Calculated properties

## non-crystalline In–Ga–Zn oxide with [In]:[Ga]:[Zn] = 4:2:3, O atom (bonded to 1 In and 2 Ga; 2.91 Å from the defect) at an O vacancy (charge +2; the missing O was bonded to 2 In and 2 Zn; nearest metals Zn at 2.3 Å, In at 2.5 Å, Zn at 2.6 Å, In at 3.1 Å and In at 3.3 Å)
LAK on r²SCAN geometries results
remark: such values missed their lab check; a learned potential made the glass
¹⁷O quadrupolar coupling constant C_Q: 6.30 MHz

## bixbyite In2O3, Zn_In–N_O center, charge +1, C1 symmetry, local vibrational mode: the only one, mainly a stretch of O-N
DFT (r2SCAN) results
remark: its lab check passed, but had no case like this
harmonic wavenumber: 994 cm⁻¹
harmonic LVM frequency (defect nitrogen as ¹⁵N instead of ¹⁴N): 976 cm⁻¹
¹⁸O-labelled mode wavenumber in the harmonic approximation (label replacing one ¹⁶O at 1.39 Å from the N of the defect): 970 cm⁻¹

## CH2CHCHCHO(ads) → CH2CHCHCO(ads) + H(ads) on the Ru(0001) surface
rev-vdW-DF2 results
remark: not checked against measurements
reaction energy with each species adsorbed separately: -0.34 eV

## clean Si(001)-(2×1), reaction SiH4(g) → SiH3* + H* (dissociative adsorption; SiH3 goes to the Sb atom and H to the Si atom) at the two atoms of one dimer (bare Si and bare Sb), 2.36 nm² cell
r²SCAN+rVV10 results
remark: this method missed its lab check on barriers; a barrierless path may exist; a lower path may exist; other bonds change too; the saddle covers only part of the step
activation barrier relative to the adsorbed state: 0.62 eV
transition state energy with respect to the isolated reactants: 0.39 eV

## amorphous Al2O3 surface at a coverage of 7.2 OH per nm², surface Al atom (bonded to 5 O, and to O of the adsorbate; 1.9 Å below the adsorbate-free surface's top heavy atom) beside intact adsorbed acetic acid, coverage 0.90 per nm²
r²SCAN on r²SCAN+rVV10 geometries results
remark: one small patch, and a learned potential made the glass; the surface is metastable, as it has a lower form
Q_Bader of Al (ground state): 2.53 e
Q_Bader of Al (final state, incl. core-hole charge): 2.98 e

## [Pd(OH)3(H2O)]- (solvent: water), square planar, singlet
ωB97M-V/SMD//B3LYP-D4 with no outer waters results
E_HOMO: -8.531 eV
lowest virtual orbital energy εL (possibly a diffuse state): 0.798 eV
continuum solvation energy: -355.0 kJ/mol
dipole moment in the center-of-mass frame: 6.03 D

## dissociative electron capture by gaseous AlH2(NCO) to form the AlH2⁻ anion and neutral NCO
ωB97M-V//ωB97X-D3(BJ) results
remark: not checked against measurements
thermochemical onset at 0 K: 4.27 eV

## a-SiO2 with a surface OH coverage of 4.1 per nm², tetrakis(dimethylamido)hafnium adsorbed on a full inhibitor layer of pivalic acid (bound by tBuCOOH + OH* → C5H9O2* + H2O; 2.8 per nm²), 1.45 nm² cell
ωB97M-V//r²SCAN+rVV10 results
remark: not checked against measurements; one patch of a glass that a learned potential made; the slab has a lower form
molecular E_ads, negative for exothermic adsorption: -0.84 eV

## monoclinic (P21/c) Hf0.5Zr0.5O2 with Ge on 6.25% of the cation sites and Ti on 6.25% of the cation sites, stress-free, one quasi-random Hf14Zr14Ge2Ti2O64 cell
DFT (LDA) results
remark: not checked against measurements
shortest lattice parameter of the pseudocubic cell: 5.032 Å
intermediate pseudocubic lattice parameter: 5.098 Å
long-axis lattice parameter of the pseudocubic cell: 5.231 Å

## non-crystalline In–Ga–Zn oxide with [In]:[Ga]:[Zn] = 10:1:1, O atom (bonded to 3 In; to 3 In and 1 Zn without the defect; 1.62 Å from the defect) at an O vacancy (charge +2; the missing O was bonded to 3 In; nearest metals In at 2.3 Å, In at 2.3 Å, In at 2.5 Å, In at 3.1 Å and In at 3.2 Å)
HSE06 on r²SCAN geometries results
remark: such values missed their lab check; a learned potential made the glass; the sign means little, as η is near 1
¹⁷O quadrupolar coupling constant C_Q: 4.24 MHz

## AlCl3 adsorbed on Ge(100)-(2×1), with one Cl on each dimer atom, coverage 0.78 per nm², intact
RPA@PBEsol//r²SCAN+rVV10 results
remark: not checked against measurements; counts from the monomer, though the vapour can be largely dimers
adsorption energy, negative when adsorption is favourable: -0.67 eV

## reaction Co(EtCp)2* → Co(cyclo[C(CHCH3)CHCHCHCH])(EtCp)* + H* on Co(0001)
harmonic transition-state theory on RPBE//rev-vdW-DF2 results
remark: the reactant is unbound in this method, so this means little
log10 of the rate constant of the forward reaction in s⁻¹ at 200 °C: 4.1
log10 of the rate constant of the forward reaction in s⁻¹ at 300 °C: 5.6
log10 of the rate constant of the forward reaction in s⁻¹ at 400 °C: 6.6